Li2BaSnO4 (#121)
functional: DFT-PBEsol
shear modulus (Hill average): 31.24 GPa
Young's modulus (Hill average): 82.17 GPa
elastic constant C11: 137.7 GPa
elastic constant C12: 54.67 GPa
elastic constant C13: 48.64 GPa

SrHfNiAs2 (I-4m2)
functional: DFT-PBEsol
shear modulus (Hill average): 28.47 GPa
Young's modulus (Hill average): 75.31 GPa
elastic constant C11: 128.4 GPa
elastic constant C12: 56.88 GPa
elastic constant C13: 46.78 GPa
elastic constant C33: 91.14 GPa

ordered FrCs3Te1.5Se0.5 (#42)
functional: DFT-PBEsol
shear modulus (Hill average): 4.46 GPa
Young's modulus (Hill average): 11.89 GPa
Poisson's ratio (Hill average): 0.332
longitudinal speed of sound in a polycrystal: 2.030 km/s
transverse speed of sound in a polycrystal: 1.019 km/s

Sc2ZrN (#71)
functional: PET-OMAD-S (machine-learned potential)
shear modulus (Hill average): 41.97 GPa
Young's modulus (Hill average): 109.8 GPa
Poisson's ratio (Hill average): 0.308
longitudinal speed of sound in a polycrystal: 5.729 km/s
transverse speed of sound in a polycrystal: 3.019 km/s
elastic Debye temperature: 386.4 K

RbCsPtC2 (#156)
functional: DFT-PBEsol
shear modulus (Hill average): 16.47 GPa
Young's modulus (Hill average): 43.34 GPa
elastic constant C11: 36.40 GPa
elastic constant C12: 19.37 GPa
elastic constant C13: 10.80 GPa

SrCaAsI (R3m)
functional: PET-OMAD-S (machine-learned potential)
shear modulus (Hill average): 18.92 GPa
Young's modulus (Hill average): 46.69 GPa
elastic constant C11: 62.12 GPa
elastic constant C12: 17.85 GPa
elastic constant C13: 15.93 GPa
elastic constant C33: 43.33 GPa

Mg4BiPN6 (#8)
functional: DFT-PBEsol
shear modulus (Hill average): 61.96 GPa
Young's modulus (Hill average): 159.8 GPa
Poisson's ratio (Hill average): 0.289
longitudinal speed of sound in a polycrystal: 6.736 km/s
transverse speed of sound in a polycrystal: 3.667 km/s

La2Ni3Ge (#187)
functional: MACE-MPA-0 (machine-learned potential)
shear modulus (Hill average): 23.90 GPa
Young's modulus (Hill average): 65.28 GPa
elastic constant C11: 123.5 GPa
elastic constant C12: 82.53 GPa
elastic constant C13: 59.22 GPa
elastic constant C33: 95.67 GPa

Ta2NbAsB2 (#38)
functional: PET-OMAD-S (machine-learned potential)
remark: doubtful: the cell is unstable against strain in DFT
shear modulus (Hill average): 74.19 GPa
Young's modulus (Hill average): 198.1 GPa
Poisson's ratio (Hill average): 0.335
longitudinal speed of sound in a polycrystal: 5.250 km/s
transverse speed of sound in a polycrystal: 2.618 km/s
elastic Debye temperature: 362.0 K

NaSrTeI (#160)
functional: PET-OMAD-S (machine-learned potential)
shear modulus (Hill average): 9.51 GPa
Young's modulus (Hill average): 24.00 GPa
elastic constant C11: 35.07 GPa
elastic constant C12: 11.13 GPa
elastic constant C13: 10.49 GPa
elastic constant C33: 21.10 GPa

Cu2InAlS2Se2 (P1)
functional: MACE-MPA-0 (machine-learned potential)
shear modulus (Hill average): 24.24 GPa
Young's modulus (Hill average): 64.31 GPa
Poisson's ratio (Hill average): 0.327
longitudinal speed of sound in a polycrystal: 4.510 km/s
transverse speed of sound in a polycrystal: 2.289 km/s
elastic Debye temperature: 272.5 K

ZnCd2Al3Bi3Te3 (Cm)
functional: PET-MAD-S 1.6+D3(BJ) (machine-learned potential)
shear modulus (Hill average): 20.00 GPa
Young's modulus (Hill average): 52.03 GPa
highest zone-centre vibration of the computed cell: 299.9 cm⁻¹
energy of mixing from CdAlBiTe and ZnAlBiTe in the R3m structure: -0.879 meV/atom
Poisson's ratio (Hill average): 0.301
longitudinal speed of sound in a polycrystal: 3.431 km/s